Calculated properties

a-In-Zn-O (cation ratio In:Zn = 1:1), O atom (bonded to 1 In and 3 Zn at 1.97 to 2.11 Å), defect-free, quenched sample 6 by HSE06 on r2SCAN geometries (remark: such values missed their lab check; a learned potential made the glass; the sign means little, as η is near 1) => oxygen-17 quadrupolar coupling C_Q -2.57 MHz
a-Ga-Zn-O (cation ratio Ga:Zn = 5:1), O atom (bonded to 3 Ga; to 3 Ga and 1 Zn without the defect; 2.78 Å from the defect) at an O vacancy (charge +2; the missing O was bonded to 3 Ga; nearest metals Ga at 2.0 Å, Ga at 2.1 Å, Ga at 2.7 Å, Ga at 2.7 Å and Zn at 3.2 Å) by HSE06 on r2SCAN geometries (remark: such values missed their lab check; a learned potential made the glass) => oxygen-17 quadrupolar coupling C_Q 4.65 MHz
gaseous SeMe(NiPr2), name: (diisopropylamido)(methyl)selenium by ωB97M-V//ωB97X-D3(BJ) (remark: not checked against measurements) => vertical ionisation energy (VIE) 7.81 eV, adiabatic electron affinity (AEA) with the anion as a loose complex of fragments 0.19 eV, VDE (fragmented anion, loosely held together) 2.09 eV
interstitial B at the coincidence interface of C54 TiSi2(001) with two sheets of graphene, one solute atom per 0.59 nm², matched at 1:4 surface cells, rotated by 0.1°, graphene strained by -2.8% and -3.4%, with a the shortest axis and c the longest by rev-vdW-DF2 (remark: not checked against measurements; an idealized interface, with no sites tried inside the graphene) => segregation energy at the most stable site, relative to an interstitial site in bulk TiSi$_{2}$ (negative = favourable) -0.27 eV